DFT results

PBEsol on r²SCAN+rVV10 geometries run on free-standing (010) nanosheet of β-Ga2O3 (C2/m) containing 10 layers of cations, each surface loses 2 O per 69 Å² cell and gains 2 F per O lost, hkl referred to a 12.2 × 3.0 × 5.8 Å cell (remark: not checked against measurements) finished: surface formation energy (mean of both faces, relative to the crystal and free HF and H2O at 0 K) = 0.64 J m-2, energy relative to the bulk β (C2/m) phase and free HF and H2O at 0 K = 138.2 meV per cation, reaction energy relative to the bare film per O replaced by 2 F, consuming HF and releasing H2O (negative if favorable) = -1.556 eV, magnitude of the vacuum-level offset between the two faces = 0.47 eV